Calculated properties

With r²SCAN, we obtain for Al1 Ca2 Cu7 (P-4m2, no. 115) a modulus of the aluminum nuclear quadrupole coupling e²Qq/h of 3.12 MHz and a highest nuclear quadrupole resonance frequency of aluminum of 0.935 MHz.
Calculations on Ba1 Bi1 Mg1 O6 Sr1 (F-43m, no. 216) with r²SCAN yield a modulus of the oxygen nuclear quadrupole coupling e²Qq/h of 3.92 MHz and a highest nuclear quadrupole resonance frequency of oxygen of 1.15 MHz.
With r²SCAN+U, we obtain for cubic double perovskite La2CoFeO6 a modulus of the oxygen nuclear quadrupole coupling e²Qq/h of 3.78 MHz and a highest nuclear quadrupole resonance frequency of oxygen of 1.13 MHz.
Calculations on Al2 In2 Sr3 (Immm, no. 71) with r²SCAN yield a modulus of the aluminum nuclear quadrupole coupling e²Qq/h of 5.86 MHz and a highest nuclear quadrupole resonance frequency of aluminum of 1.74 MHz.